asymmetric coincidence-site-lattice boundary Σ23 (5 1̄4 3)/(5̄ 1̄3 6) in bcc Mo, misoriented by 40.5°, with interstitial O, number 45 of 86 candidate sites, most stable first, ranked by a machine-learned force field, solute areal density 0.66 nm⁻²
functional: RPBE
remark: not checked against measurements
energy of segregation from the most favorable bulk Mo site (negative for exothermic segregation): -1.65 eV